Computed values

Calculations on an O atom (bonded to 1 In and 3 Ga; 3.56 Å from the defect) at interstitial H (charge -1; as a hydroxyl; nearest metals Zn at 2.4 Å, In at 2.5 Å, In at 2.5 Å, In at 2.6 Å and Ga at 2.9 Å) in amorphous InGaZnO4 of low density (5.53 g/cm³) with r²SCAN (remark: not checked against measurements; a learned potential made the glass; it may ionize in a larger cell; metals trap two of the electrons, and in HSE06 such forms are almost never as stable as charge +1; without the cell's charged background, about 0.2 eV higher per unit of positive charge; with the core hole its sign may differ) yield an O 1s binding energy shift in the initial-state approximation, relative to the O mean in the pristine film of 0.17 eV and an initial-state contribution to the O 1s binding energy shift, referenced to the same atom with no defect present of -0.23 eV.
With r²SCAN, we obtain for an O atom (neighbours Ga at 1.83 Å (which has 5 O), In at 2.05 Å (5 O), In at 2.12 Å (5 O)) in amorphous In-Ga mixed oxide with a molar In-to-Ga ratio of 1:1 (defect-free, quenched sample 4) (remark: not checked against measurements; a learned potential made the glass) an O 1s binding energy shift in the initial-state approximation, relative to the O mean in the pristine film of -0.43 eV.
Calculations on an O atom (bonded to 2 In and 2 Zn; 2.71 Å from the defect) at interstitial H (charge -1; as H on metal; nearest metals Zn at 1.7 Å, Zn at 1.8 Å, In at 2.6 Å, In at 2.9 Å and Ga at 3.0 Å) in a-InGaZnO (In:Ga:Zn = 5:1:6) with r²SCAN (remark: not checked against measurements; a learned potential made the glass; usually not the lowest form at this charge; without the cell's charged background, about 0.2 eV higher per unit of positive charge; with the core hole its sign may differ) yield an O 1s binding energy shift in the initial-state approximation, relative to the O mean in the pristine film of -0.22 eV and an initial-state contribution to the O 1s binding energy shift, referenced to the same atom with no defect present of -0.33 eV.
With r²SCAN, we obtain for an O atom (bonded to 3 In; to 3 In and 1 Zn without the defect; 2.42 Å from the defect) at an O vacancy (charge +2; the missing O was bonded to 4 In; nearest metals In at 2.1 Å, In at 2.3 Å, In at 2.3 Å, In at 2.6 Å and Zn at 3.0 Å) in amorphous In-Zn mixed oxide with a molar In-to-Zn ratio of 1:1 (remark: not checked against measurements; a learned potential made the glass; without the cell's charged background, about 0.2 eV higher per unit of positive charge; with the core hole its sign may differ) an O 1s binding energy shift in the initial-state approximation, relative to the O mean in the pristine film of 0.10 eV and an initial-state contribution to the O 1s binding energy shift, referenced to the same atom with no defect present of -0.22 eV.
Calculations on an O atom (bonded to 2 Ga and 1 Zn; 2.86 Å from the defect) at an O vacancy (charge +2; the missing O was bonded to 1 In and 2 Ga; nearest metals Ga at 2.6 Å, In at 2.7 Å, Ga at 3.1 Å, Ga at 3.3 Å and Zn at 3.4 Å) in a-InGaZnO (In:Ga:Zn = 1:4:1) with r²SCAN (remark: not checked against measurements; a learned potential made the glass; includes a lasting rearrangement of the glass; without the cell's charged background, about 0.2 eV higher per unit of positive charge; with the core hole its sign may differ) yield an O 1s binding energy shift in the initial-state approximation, relative to the O mean in the pristine film of 0.77 eV and an initial-state contribution to the O 1s binding energy shift, referenced to the same atom with no defect present of 0.03 eV.
With r²SCAN, we obtain for an O atom (bonded to 4 Zn; 2.91 Å from the defect) at interstitial H (charge -1; as a hydroxyl; nearest metals Ga at 2.3 Å, Zn at 2.5 Å, Zn at 2.5 Å, Zn at 2.5 Å and Ga at 2.6 Å) in amorphous In-Ga-Zn oxide (In:Ga:Zn = 4:2:3) (remark: not checked against measurements; a learned potential made the glass; it may ionize in a larger cell; metals trap two of the electrons, and in HSE06 such forms are almost never as stable as charge +1; without the cell's charged background, about 0.2 eV higher per unit of positive charge; with the core hole its sign may differ) an O 1s binding energy shift in the initial-state approximation, relative to the O mean in the pristine film of -0.51 eV and an initial-state contribution to the O 1s binding energy shift, referenced to the same atom with no defect present of -0.13 eV.
Calculations on an O atom (bonded to 1 Ga and 3 Zn; 2.84 Å from the defect) at an O vacancy (charge +2; the missing O was bonded to 1 Ga and 3 Zn; nearest metals Zn at 2.1 Å, Zn at 2.2 Å, Zn at 2.3 Å, Ga at 2.4 Å and Zn at 3.5 Å) in amorphous Ga-Zn oxide (Ga:Zn = 1:5) with r²SCAN (remark: not checked against measurements; a learned potential made the glass; includes a lasting rearrangement of the glass; without the cell's charged background, about 0.2 eV higher per unit of positive charge; with the core hole its sign may differ) yield an O 1s binding energy shift in the initial-state approximation, relative to the O mean in the pristine film of 0.06 eV and an initial-state contribution to the O 1s binding energy shift, referenced to the same atom with no defect present of 0.30 eV.
Calculations on an O atom (bonded to 1 In and 2 Ga; 3.39 Å from the defect) at an O vacancy (charge +2; the missing O was bonded to 2 In and 2 Ga; nearest metals Ga at 2.0 Å, In at 2.4 Å, In at 3.0 Å, Ga at 3.1 Å and In at 3.3 Å) in amorphous In-Ga mixed oxide with a molar In-to-Ga ratio of 1:5 with r²SCAN (remark: not checked against measurements; a learned potential made the glass; includes a lasting rearrangement of the glass; without the cell's charged background, about 0.2 eV higher per unit of positive charge; with the core hole its sign may differ) yield an O 1s binding energy shift in the initial-state approximation, relative to the O mean in the pristine film of 0.09 eV and an initial-state contribution to the O 1s binding energy shift, referenced to the same atom with no defect present of 0.39 eV.
Calculations on an O atom (bonded to 1 In, 1 Ga and 2 Zn; 3.26 Å from the defect) at interstitial H (charge -1; as a hydroxyl; nearest metals Ga at 2.5 Å, Ga at 2.6 Å, Ga at 2.9 Å, Ga at 3.0 Å and Zn at 3.2 Å) in a-InGaZnO (In:Ga:Zn = 1:2:1) with r²SCAN (remark: not checked against measurements; a learned potential made the glass; metals trap two of the electrons, and in HSE06 such forms are almost never as stable as charge +1; without the cell's charged background, about 0.2 eV higher per unit of positive charge; with the core hole its sign may differ) yield an O 1s binding energy shift in the initial-state approximation, relative to the O mean in the pristine film of 0.56 eV and an initial-state contribution to the O 1s binding energy shift, referenced to the same atom with no defect present of -0.08 eV.
With r²SCAN, we obtain for an O atom (bonded to 4 In; 3.38 Å from the defect) at an O vacancy holding one H (charge -1; as H on metal; the missing O was bonded to 1 Ga and 2 Zn; nearest metals In at 1.6 Å, In at 1.8 Å, Zn at 1.9 Å, Zn at 3.5 Å and In at 3.6 Å) in a-InGaZnO (In:Ga:Zn = 5:1:3) (remark: not checked against measurements; a learned potential made the glass; it may ionize in a larger cell; metals trap two of the electrons, and in HSE06 such forms are almost never as stable as charge +1; without the cell's charged background, about 0.2 eV higher per unit of positive charge; with the core hole its sign may differ) an O 1s binding energy shift in the initial-state approximation, relative to the O mean in the pristine film of 0.03 eV and an initial-state contribution to the O 1s binding energy shift, referenced to the same atom with no defect present of -0.01 eV.
Calculations on an O atom (bonded to 4 In; 2.51 Å from the defect) at interstitial H (charge +1; as a hydroxyl; nearest metals In at 2.6 Å, In at 2.7 Å, In at 2.8 Å, In at 2.9 Å and In at 3.0 Å) in amorphous In-Ga mixed oxide with a molar In-to-Ga ratio of 3:1 with r²SCAN (remark: not checked against measurements; a learned potential made the glass; includes a lasting rearrangement of the glass; without the cell's charged background, about 0.2 eV higher per unit of positive charge; with the core hole its sign may differ) yield an O 1s binding energy shift in the initial-state approximation, relative to the O mean in the pristine film of 0.23 eV and an initial-state contribution to the O 1s binding energy shift, referenced to the same atom with no defect present of -0.09 eV.
With r²SCAN, we obtain for an O atom (bonded to 3 Ga; 2.70 Å from the defect) at an O vacancy holding one H (charge -1; as H on metal; the missing O was bonded to 3 Ga; nearest metals Ga at 1.3 Å, Ga at 1.6 Å, Ga at 2.6 Å, Ga at 3.5 Å and Ga at 3.5 Å) in Ga2O3 (amorphous) (remark: not checked against measurements; a learned potential made the glass; metals trap two of the electrons, and in HSE06 such forms are almost never as stable as charge +1; without the cell's charged background, about 0.2 eV higher per unit of positive charge; with the core hole its sign may differ) an O 1s binding energy shift in the initial-state approximation, relative to the O mean in the pristine film of 0.10 eV and an initial-state contribution to the O 1s binding energy shift, referenced to the same atom with no defect present of -0.02 eV.
Calculations on an O atom (bonded to 3 In and 1 Zn; 2.57 Å from the defect) at interstitial H (charge -1; as H on metal; nearest metals In at 1.8 Å, In at 1.9 Å, Zn at 2.2 Å, Zn at 2.9 Å and Zn at 3.2 Å) in a-InGaZnO (In:Ga:Zn = 1:1:2) with r²SCAN (remark: not checked against measurements; a learned potential made the glass; usually not the lowest form at this charge; includes a lasting rearrangement of the glass; without the cell's charged background, about 0.2 eV higher per unit of positive charge; with the core hole its sign may differ) yield an O 1s binding energy shift in the initial-state approximation, relative to the O mean in the pristine film of 0.08 eV and an initial-state contribution to the O 1s binding energy shift, referenced to the same atom with no defect present of -0.04 eV.
With r²SCAN, we obtain for an O atom (bonded to 3 In; to 3 In and 1 Ga without the defect; 1.65 Å from the defect) at interstitial H (charge -1; as a hydroxyl; nearest metals Ga at 2.5 Å, Ga at 2.7 Å, In at 2.8 Å, In at 3.0 Å and Ga at 3.2 Å) in a-InGaZnO (In:Ga:Zn = 2:3:1) (remark: not checked against measurements; a learned potential made the glass; it may ionize in a larger cell; metals trap two of the electrons, and in HSE06 such forms are almost never as stable as charge +1; without the cell's charged background, about 0.2 eV higher per unit of positive charge; with the core hole its sign may differ) an O 1s binding energy shift in the initial-state approximation, relative to the O mean in the pristine film of -0.56 eV and an initial-state contribution to the O 1s binding energy shift, referenced to the same atom with no defect present of -0.84 eV.
Calculations on an O atom (bonded to 2 Ga and 1 Zn; 2.40 Å from the defect) at interstitial H (charge -1; as H on metal; nearest metals Zn at 1.6 Å, Zn at 1.9 Å, Ga at 2.2 Å, Ga at 3.0 Å and Ga at 3.1 Å) in amorphous Ga-Zn mixed oxide with a molar Ga-to-Zn ratio of 1:1 with r²SCAN (remark: not checked against measurements; a learned potential made the glass; usually not the lowest form at this charge; without the cell's charged background, about 0.2 eV higher per unit of positive charge; with the core hole its sign may differ) yield an O 1s binding energy shift in the initial-state approximation, relative to the O mean in the pristine film of 0.01 eV and an initial-state contribution to the O 1s binding energy shift, referenced to the same atom with no defect present of -0.33 eV.
With r²SCAN, we obtain for an O atom (bonded to 3 In; 3.44 Å from the defect) at an O vacancy holding two H (charge +2; as one H on metal and a hydroxyl; the missing O was bonded to 2 In and 1 Ga; nearest metals In at 2.1 Å, In at 2.4 Å, Ga at 2.4 Å, Ga at 3.2 Å and Zn at 3.5 Å) in a-InGaZnO (In:Ga:Zn = 3:1:2) (remark: not checked against measurements; a learned potential made the glass; without the cell's charged background, about 0.2 eV higher per unit of positive charge; with the core hole its sign may differ) an O 1s binding energy shift in the initial-state approximation, relative to the O mean in the pristine film of -0.38 eV and an initial-state contribution to the O 1s binding energy shift, referenced to the same atom with no defect present of 0.03 eV.
Calculations on an O atom (bonded to 3 In and 1 Zn; 3.67 Å from the defect) at interstitial H (charge +1; as a hydroxyl; nearest metals In at 2.7 Å, In at 2.8 Å, In at 2.9 Å, In at 3.0 Å and In at 3.1 Å) in a-InGaZnO (In:Ga:Zn = 4:1:1) with r²SCAN (remark: not checked against measurements; a learned potential made the glass; includes a lasting rearrangement of the glass; without the cell's charged background, about 0.2 eV higher per unit of positive charge; with the core hole its sign may differ) yield an O 1s binding energy shift in the initial-state approximation, relative to the O mean in the pristine film of 0.10 eV and an initial-state contribution to the O 1s binding energy shift, referenced to the same atom with no defect present of -0.04 eV.
With r²SCAN, we obtain for an O atom (bonded to 2 In and 1 Zn; 3.52 Å from the defect) at an O vacancy (charge +2; the missing O was bonded to 4 In; nearest metals In at 2.0 Å, In at 2.1 Å, In at 2.3 Å, In at 2.6 Å and In at 3.4 Å) in amorphous In-Zn mixed oxide with a molar In-to-Zn ratio of 2:1 (remark: not checked against measurements; a learned potential made the glass; without the cell's charged background, about 0.2 eV higher per unit of positive charge; with the core hole its sign may differ) an O 1s binding energy shift in the initial-state approximation, relative to the O mean in the pristine film of -0.53 eV and an initial-state contribution to the O 1s binding energy shift, referenced to the same atom with no defect present of 0.18 eV.
Calculations on an O atom (bonded to 4 In; 3.04 Å from the defect) at an O vacancy (charge +2; the missing O was bonded to 3 In; nearest metals In at 2.3 Å, In at 2.3 Å, In at 2.5 Å, In at 3.1 Å and In at 3.2 Å) in a-InGaZnO (In:Ga:Zn = 10:1:1) with r²SCAN (remark: not checked against measurements; a learned potential made the glass; without the cell's charged background, about 0.2 eV higher per unit of positive charge; with the core hole its sign may differ) yield an O 1s binding energy shift in the initial-state approximation, relative to the O mean in the pristine film of -0.04 eV and an initial-state contribution to the O 1s binding energy shift, referenced to the same atom with no defect present of 0.21 eV.
Calculations on an O atom (bonded to 2 Ga and 1 Zn; 3.34 Å from the defect) at interstitial H (charge -1; as a hydroxyl; nearest metals Zn at 2.4 Å, Zn at 2.5 Å, Ga at 2.8 Å, Ga at 2.9 Å and Zn at 2.9 Å) in a-InGaZnO (In:Ga:Zn = 1:3:6) with r²SCAN (remark: not checked against measurements; a learned potential made the glass; it may ionize in a larger cell; metals trap two of the electrons, and in HSE06 such forms are almost never as stable as charge +1; without the cell's charged background, about 0.2 eV higher per unit of positive charge; with the core hole its sign may differ) yield an O 1s binding energy shift in the initial-state approximation, relative to the O mean in the pristine film of -0.20 eV and an initial-state contribution to the O 1s binding energy shift, referenced to the same atom with no defect present of 0.05 eV.
With r²SCAN, we obtain for an O atom (bonded to 1 In, 1 Ga and 1 Zn; 3.23 Å from the defect) at interstitial H (charge +1; as a hydroxyl; nearest metals Ga at 2.4 Å, Zn at 2.5 Å, Ga at 3.1 Å, In at 3.2 Å and Zn at 3.7 Å) in a-InGaZnO (In:Ga:Zn = 3:2:1) (remark: not checked against measurements; a learned potential made the glass; without the cell's charged background, about 0.2 eV higher per unit of positive charge; with the core hole its sign may differ) an O 1s binding energy shift in the initial-state approximation, relative to the O mean in the pristine film of -0.75 eV and an initial-state contribution to the O 1s binding energy shift, referenced to the same atom with no defect present of 0.13 eV.